Task: estimate the HSE06 result for Ru incorporated on the Si sublattice in 4H-SiC (4H polytype, charge -1, spin 1/2, on the hexagonal site of Si, about Cs symmetry, nucleus: C with 4 Si at 1.88 to 1.90 Å, 4.77 Å from the atom with the most spin, mean of 2 alike).
Answer: isotropic ¹³C hyperfine coupling constant 19.9 MHz, dipolar ¹³C hyperfine coupling constant T (A∥ = a_iso + 2T) 1.71 MHz, local spin population from Voronoi analysis 0.018 electrons, spin-up minus spin-down s occupation in the atom's PAW sphere 0.003 electrons and site-projected net spin of p character (PAW sphere) 0.009 electrons

Task: estimate the PBEsol on HSE06 geometries result for a substitutional In dopant in diamond (C) (charge 0, spin 1/2, about C3v symmetry, nucleus: C with 4 C at 1.52 to 1.55 Å, 2.27 Å from the atom with the most spin, mean of 3 alike).
Answer: isotropic ¹³C hyperfine coupling constant 23.3 MHz, dipolar ¹³C hyperfine coupling constant T (A∥ = a_iso + 2T) 5.18 MHz and local spin population from Voronoi analysis 0.039 electrons